Simulation summary

WMnAs (P4/nmm); vdW-DF2 (remark: not the ground state); electronic density of states near the Fermi level (within about 0.2 eV) 0.853 states/eV per atom; degree of spin polarisation around EF -4.45 %; maximum local spin moment 2.551 Bohr magnetons; magnetocrystalline anisotropy energy E_MCA (positive favors an easy axis) -0.499 meV atom⁻¹; Ku -5.265 MJ/m³; mL (most magnetic element) 0.076 Bohr magnetons
Al3Cu2IrHf3 (P-62m), at 12 GPa; LAK; electronic density of states near the Fermi level (within about 0.2 eV) 0.533 states/eV per atom
TaSn2SSe5 (P3m1), -0.75% biaxial strain in the (0001) plane; TASK; electronic density of states near the Fermi level (within about 0.2 eV) 0.244 states/eV per atom
Bi2Sn2Ca (R-3m), ε_biax = -3% in the (10-10) plane; DFT-r2SCAN; electronic density of states near the Fermi level (within about 0.2 eV) 0.073 states/eV per atom; strain energy 13.11 meV atom⁻¹; average in-plane normal stress (+ tensile, − compressive) -2.239 GPa
ZnMgSrSb2 (Cmc2_1); TPSS; electronic density of states near the Fermi level (within about 0.2 eV) 0.050 states/eV per atom
V2HfSe6 (C2/m); optPBE-vdW; electronic density of states near the Fermi level (within about 0.2 eV) 0.445 states/eV per atom; degree of spin polarisation around EF 71.36 %; maximum local spin moment 1.192 Bohr magnetons
Ni5PdPtFe (P4/mmm); rSCAN; electronic density of states near the Fermi level (within about 0.2 eV) 0.944 states/eV per atom; degree of spin polarisation around EF -66.14 %; maximum local spin moment 3.286 Bohr magnetons
Fe3S4 (R-3m); rVV10 (remark: doubtful); electronic density of states near the Fermi level (within about 0.2 eV) 1.031 states/eV per atom; degree of spin polarisation around EF 51.07 %
Ga2Pt4TiMg (Amm2); DFT-PBEsol; electronic density of states near the Fermi level (within about 0.2 eV) 0.464 states/eV per atom
NiMoTiSi3 (Amm2); DFT (LDA); electronic density of states near the Fermi level (within about 0.2 eV) 0.729 states/eV per atom
FeUS3 (Cmcm); PBEsol+SOC; electronic density of states near the Fermi level (within about 0.2 eV) 1.349 states/eV per atom; maximum local spin moment 1.497 Bohr magnetons; maximum on-site orbital magnetic moment (absolute value) 1.760 Bohr magnetons
Ti2ZrSe6 (C2/m), ε_biax = +1% in the (001) plane; rev-vdW-DF2; electronic density of states near the Fermi level (within about 0.2 eV) 0.232 states/eV per atom; strain energy 0.779 meV atom⁻¹; average in-plane normal stress (+ tensile, − compressive) 0.574 GPa
Mn3Fe3PtNi (P4mm); DFT-PBEsol; electronic density of states near the Fermi level (within about 0.2 eV) 1.144 states/eV per atom; degree of spin polarisation around EF -8.93 %; maximum local spin moment 2.099 Bohr magnetons
In2Ni3PdZr2 (P-4m2); DFT-HSE06; electronic density of states near the Fermi level (within about 0.2 eV) 0.566 states/eV per atom
AlAu (P2_1/m); DFT (LDA); electronic density of states near the Fermi level (within about 0.2 eV) 0.235 states/eV per atom
BiPtMgLi (F-43m), at the lattice parameters of LiMgPtSb; rMS-RPBEl; electronic density of states near the Fermi level (within about 0.2 eV) 0.160 states/eV per atom; Fermi velocity averaged over the Fermi surface 6.930 10⁵ m/s
Bi4Hf5 (I4/m); DFT-HSE06; electronic density of states near the Fermi level (within about 0.2 eV) 0.761 states/eV per atom
UAl2 (Fd-3m); DFT-r2SCAN; electronic density of states near the Fermi level (within about 0.2 eV) 1.368 states/eV per atom; degree of spin polarisation around EF 57.22 %; maximum local spin moment 2.535 Bohr magnetons
Cu2Co2MoZr3 (P4mm); OFR2; electronic density of states near the Fermi level (within about 0.2 eV) 0.663 states/eV per atom
bismuth-I, under +1.5% shear between [1-100] and [11-20]; DFT-HSE06 (remark: doubtful: the k-mesh, or the interpolation on it, may be too coarse); electronic density of states near the Fermi level (within about 0.2 eV) 0.048 states/eV per atom
Al2Cr3B2 (Cmmm), ε_biax = +2% in the (001) plane; DFT-r2SCAN (remark: not the ground state); electronic density of states near the Fermi level (within about 0.2 eV) 0.375 states/eV per atom; degree of spin polarisation around EF -55.28 %; maximum local spin moment 2.687 Bohr magnetons; strain energy 10.38 meV atom⁻¹; average in-plane normal stress (+ tensile, − compressive) 7.616 GPa
CoSc2SiGe (C2/m); optB88-vdW; electronic density of states near the Fermi level (within about 0.2 eV) 0.638 states/eV per atom
Ir5Si3 (Cmmm); DFT-PBEsol; electronic density of states near the Fermi level (within about 0.2 eV) 0.290 states/eV per atom
Nb2Hf3N5 (C2/m); rev-vdW-DF2; electronic density of states near the Fermi level (within about 0.2 eV) 0.300 states/eV per atom